Computed values

- NbTaN (space group P31m, No. 157): WC near-Fermi-level density of states (DOS, window half-width ≈ 0.4 eV) 0.408 states/eV per atom
- GeSSe (space group P3m1), sheet, 1 layer: RPBE+D3 energy of cleavage 0.28 J/m2
- Mo2W (space group Fmmm, No. 69), (010) surface plane, 6.7 Å thick film: rev-vdW-DF2 near-Fermi-level density of states (DOS, window half-width ≈ 0.2 eV) 0.903 states/eV per atom
- LiBaBi (space group P-6m2), (11-20) surface, 9.7 Å film: PBE VBM depth below vacuum 2.76 eV
- MoW2S5Se, neutral S vacancy (site 3 of 5) in a sheet, 27-atom cell, μ_i = μ_i(pure element): revPBE (remark: doubtful: it includes the strain energy of another functional's geometry) energy of formation 2.71 eV
- Fe6Co3PdNi2 (space group Cmmm), neutral Co vacancy (next to 8 Fe, 3 Ni and 1 Pd), 24-atom cell: PBEsol near-Fermi-level density of states (DOS, window half-width ≈ 0.4 eV) 1.037 states/eV per atom, spin polarization near E_F -40.96 %, net μ_spin per cell 42.28 μ_B, highest spin magnetic moment among all atomic sites 2.681 μ_B
- WRh3 (space group P63/mmc), neutral N interstitial, under +1% of biaxial strain in the (0001) plane, 24-atom cell: PBE near-Fermi-level density of states (DOS, window half-width ≈ 0.4 eV) 0.763 states/eV per atom
- Ta2VC3 (space group P-3m1), neutral V vacancy, 24-atom cell, from the pure elements: SevenNet-l3i5 (machine-learned potential) energy of formation 4.72 eV
- YLaH2O4 (space group Pm, No. 6), neutral O vacancy (site 1 of 4), 32-atom cell, μ_i = μ_i(pure element): SCAN (remark: doubtful: it includes the strain energy of another functional's geometry) energy of formation 7.21 eV
- GaAlAs2 (space group C222), neutral As vacancy (site 2 of 2), 24-atom cell, from the pure elements: LDA (remark: doubtful: it includes the strain energy of another functional's geometry) energy of formation 3.80 eV
- W2Ta (space group Fmmm, No. 69), (001) surface plane, 20.3 Å thick film: rev-vdW-DF2 near-Fermi-level density of states (DOS, window half-width ≈ 0.2 eV) 0.549 states/eV per atom
- Ti2PbBaO6 (space group Imm2, No. 44), Fe at the Ti position, 12.5% Fe-doped: PBE net μ_spin per cell 4 μ_B, highest spin magnetic moment among all atomic sites 2.811 μ_B
- antifluorite Li2S (space group Fm-3m, No. 225), (110) surface plane, 10.1 Å thick film: BLYP VBM depth below vacuum 5.20 eV
- ScTaB4 (space group Pmmm), neutral Sc vacancy, 24-atom cell, from the pure elements: LDA (remark: doubtful: it includes the strain energy of another functional's geometry) energy of formation 5.57 eV
- CeMg2Si2-type Pd2BaAs2: PBEsol near-Fermi-level density of states (DOS, window half-width ≈ 0.4 eV) 0.527 states/eV per atom
- NiPtGe2 (space group Pmn21, No. 31), (100) surface plane, 7.2 Å thick film: WC near-Fermi-level density of states (DOS, window half-width ≈ 0.4 eV) 0.503 states/eV per atom
- quartz-type GeO2, (0001) surface plane, 5.7 Å thick film: PBE0@PBE VBM depth below vacuum 9.92 eV
- zinc-blende GaP, (110) surface plane, 9.7 Å thick film: PBEsol electron affinity 4.46 eV; vs experiment: electron affinity 3.45 eV (single crystal, (110) face, cleaved surface, approximate preliminary value, photoemission)
- Al6Ni (space group R-3m, No. 166): PBEsol lattice parameter along the a axis 2.822 Å, length of lattice vector c 45.79 Å, calculated density 3.478 g/cm^3, mean nearest-neighbor separation 2.663 Å, closest atom–atom distance 2.450 Å
- full-Heusler Ru2AlTi, neutral Al vacancy, 32-atom host supercell: SCAN (remark: doubtful) near-Fermi-level density of states (DOS, window half-width ≈ 0.4 eV) 0.785 states/eV per atom
- Li2ClI (space group R-3m, No. 166), (11-20) surface plane, 10.0 Å thick film: RPBE VBM depth below vacuum 5.51 eV
- CrAu4 (space group I4/m), (110) surface, 4.6 Å film: PBE magnetization M 0.83 μB/atom
- Mo2WS6 (space group Cm, No. 8), neutral S vacancy (site 5 of 6), 27-atom host supercell: GLLB-SC theoretical energy of the lowest unoccupied state relative to the highest occupied state 0.537 eV
- PtPd4Sr (space group Cmmm, No. 65): r²SCAN+rVV10 (remark: doubtful: it includes the strain energy of another functional's geometry) formation energy from the elements -0.43 eV atom⁻¹
- TiZr2Pb3O9 (space group P3m1, No. 156): PBE (remark: doubtful: it includes the strain energy of another functional's geometry) formation energy from the elements -2.40 eV atom⁻¹
- hexagonal Na3P (space group P63/mmc): PBE formation energy from the elements -0.36 eV atom⁻¹; vs experiment: formation enthalpy -32 kcal/mol (Na3As type)
- TiHf2C3 (space group P-3m1, No. 164): WC near-Fermi-level density of states (DOS, window half-width ≈ 0.4 eV) 0.153 states/eV per atom
- GeTi2O6 (space group C2, No. 5), (001) surface plane, 17.8 Å thick film: PET-MAD-S 1.6 (machine-learned potential) surface energy γ 1.76 J/m2
- La4CrWO12 (space group Amm2): PET-MAD-S 1.6 (machine-learned potential) (remark: doubtful: the cell and its end members may not have kept one structure) mixing enthalpy with respect to I-42m La2CrO6 and I-42m La2WO6 5.308 meV/atom
- MnTiSr2O6 (space group P4/mmm, No. 123): rSCAN (remark: doubtful: it includes the strain energy of another functional's geometry) formation energy from the elements -3.06 eV atom⁻¹
- In2GaSb2Bi (space group Imm2, No. 44): PET-MAD-S 1.6 (machine-learned potential) lowest q = 0 optical phonon frequency ν_opt (minus sign if imaginary) 40.32 1/cm
- TiZrSi4 (space group P21/m, No. 11): r²SCAN+rVV10 (remark: doubtful: it includes the strain energy of another functional's geometry) formation energy from the elements -0.61 eV atom⁻¹